We ran r2SCAN meta-GGA on In5Ga3NAs7 in R3 and found that its excess enthalpy over a mechanical mixture of R3 Ga<sub>8</sub>NAs<sub>7</sub> and R3 In<sub>8</sub>NAs<sub>7</sub> is 53.35 meV atom⁻¹.